Computed values

At the PBEsol at r2SCAN's lattice level, the O_N-Si_Al associate in AlN (aluminum nitride) (defect charge 0, Cs point symmetry) shows an average distance between the defect O atom and 3 neighboring Al atoms of 1.801 Å and an average distance between the defect Si atom and 3 neighboring N atoms of 1.852 Å.